DFT results

With r2SCAN, we obtain for the TaHfN3 (10-14) surface in R3c an E_surf of 1.9 J/m^2. With r2SCAN, we obtain for the Ir2Rh5Ta4Hf2Sb7 (-321) surface in P1 (remark: may be polar) an E_surf of 1.8 J/m^2. Calculations on the CoFe2 (111) surface in P4/mmm with r2SCAN yield an E_surf of 2.9 J/m^2. With r2SCAN, we obtain for the (10-12) surface of Ti3WC4 in P63/mmc an E_surf of 3.0 J/m^2. With r2SCAN+rVV10, we obtain for the Bi3Sr5 (11-21) surface in P63/mcm an E_surf of 0.7 J/m^2. With r2SCAN, we obtain for the BeTa3B5 (30-32) surface in P-62m an E_surf of 2.5 J/m^2. Calculations on the (332) surface of Bi2S3 in Ia-3 with r2SCAN+rVV10 yield an E_surf of 0.4 J/m^2. Calculations on the (001) surface of Sr2Si3O8 in P21/c with r2SCAN yield an E_surf of 0.7 J/m^2. Calculations on the (10-12) surface of Ba5Bi3 in P63/mcm with r2SCAN+rVV10 yield an E_surf of 0.6 J/m^2. With r2SCAN+U+rVV10, we obtain for the (01-1) surface of Cu(HSO4)2 in P-1 an E_surf of 0.2 J/m^2. With r2SCAN, we obtain for the (10-1) surface of Li7Ag32AuF40 in P2 (remark: perhaps lowered by a distortion) an E_surf of 0.4 J/m^2. Calculations on the Hf2CeO6 (311) surface in Pbcn with r2SCAN yield an E_surf of 1.2 J/m^2.